DFT results

| Crystal | System | Method | Remark | Ni 2p3/2 CLS relative to the substrate component [eV] | Ni 2p3/2 core-level shift excluding final-state screening, relative to the same line of the substrate [eV] | Ni 2p3/2 XPS shift due to final-state effects, measured from the substrate's own peak [eV] |
|---|---|---|---|---|---|---|
| bare (111)-oriented nickel surface | surface Ni atom (bonded to 9 Ni, and to C of the adsorbate; 0.1 Å above the adsorbate-free surface's top heavy atom) beside the adsorbed product of the step ZnEt2 → ZnEt* + Et*, areal coverage of 1.20 per square nanometer | r2SCAN ΔSCF on r2SCAN+rVV10 geometries | its lab check passed, but had no case like this; the product may have lower forms; about the mean of a spin-split line | -0.04 | -0.27 | 0.23 |